Calculated properties

(101) Ti₄CoGe₃ surface (I4/mcm), d_slab = 6.6 Å; HISS (remark: doubtful: it includes the strain energy of another functional's geometry); surface formation energy 2.0 J/m^2
LiCuHPS₄ (P1); HSE06 (remark: doubtful: it includes the strain energy of another functional's geometry); Cu₂HPS₄–Li₂HPS₄ mixing energy (P1 endmembers as reference) 4.268 meV/atom
HfSc₂Pt₂Ag₃ (Amm2); r2SCAN-L; volume per atom 19 Å3/atom
Ge3Si5 (I-42m), neutral Si vacancy (next to 3 Ge and 1 Si), 64-atom cell; r2SCAN (remark: doubtful: the moment doesn't fit the electron count, so bands are partly filled on this k-mesh); total spin magnetic moment of the cell 0.751 μB; max. atomic spin moment ms 0.155 μB
Nb₅SiAs₂ (C2/c), neutral vacancy on the Si sublattice (V_Si), supercell of 32 atoms; HSE06; electronic DOS in a window of about ±0.4 eV centered on the Fermi energy 0.400 states/eV per atom
(100) YMnPdSi₂ surface (I4̄m2), d_slab = 8.0 Å; optB88-vdW; total magnetic moment per atom 0.7 μB/atom
TiSn4S5Se5, sheet; HSE06; calculated largest Eg near the Fermi energy 0.995 eV; calculated energy of the lowest unoccupied state relative to the highest occupied state 0.995 eV
(100) SrMgZn surface (P4/nmm), d_slab = 9.0 Å; PBEsol; surface formation energy 0.7 J/m^2
Ga₇SeN₈ (Cm), middle one of the dopant pairs; MACE-MPA-0 (machine-learned potential); energy of the pair relative to the two isolated defects -0.735 eV
Rb₂Al₂Se₃S (Pm); HSE06; average distance d_avg from S to the 2 nearest atoms 2.251 angstrom; average distance d_avg from Se to the 2 nearest atoms 2.387 angstrom
(101) Mg₂Sc₂Ir₄B surface (I4/mmm), d_slab = 18.7 Å; GAM (remark: doubtful: it includes the strain energy of another functional's geometry); surface formation energy 1.6 J/m^2
CaZn4Ge3 (P4/mmm); PBEsol; electronic DOS in a window of about ±0.4 eV centered on the Fermi energy 0.209 states/eV per atom